First-principles data

Task: estimate the PBE result for LaMg4Pt2 intermetallic in P42/mnm, #136.
Answer: cell volume per atom 21 A^3/atom

Task: estimate the r2SCAN+U result for rubidium manganese fluoride (RbMnF4) in P21/c, #14.
Answer: ΔE_f -3.0 eV per atom

Task: estimate the r2SCAN+rVV10 result for BiHgOS in C2/m, #12.
Answer: cell volume per atom 21 A^3/atom

Task: estimate the r2SCAN result for Cu2Se3S in P21, #4.
Answer: total magnetic moment per atom 0.0 μ_B/atom

Task: estimate the DD-r2SCANH result for SrI2-type calcium chloride.
Answer: computed bandgap energy 8.9 eV
In experiments on CaCl2 (Pnnm), the band gap is 10.5 eV (single crystal, XPS and quantum yield).

Task: estimate the r2SCAN result for zirconium cadmium silicide (Zr4CdSi2) in Cmmm, #65.
Answer: total magnetic moment per atom 0.0 μ_B/atom

Task: estimate the r2SCANh result for hafnium tungstate in P2, #3.
Answer: cell volume per atom 13 A^3/atom

Task: estimate the r2SCAN+rVV10 result for P8Cl in C2/m, #12.
Answer: rigidity modulus 19 GPa and Young's modulus of elasticity 47 GPa

Task: estimate the HSE06 result for LiSbSeS in Cc, #9.
Answer: total magnetic moment per atom 0.0 μ_B/atom

Q: What does r2SCAN+rVV10 give for Bi2InO4Cl in P4/mmm, #123?
A: The cell volume per atom is 16 A^3/atom.

Task: estimate the r2SCAN result for magnesium metaborate in C2/c, #15.
Answer: computed bandgap energy 5.9 eV

Q: What does HSE06 give for cesium cobalt oxide (CsCo2O4) in I-4, #82?
A: The maximum atomic magnetic moment μ_max is 3.03 μ_B, the saturation magnetisation μ_0M_s is 0.09 T and the magnetic energy difference ΔE = E_other − E_FM (lowest-energy other order) is -435 meV per magnetic atom.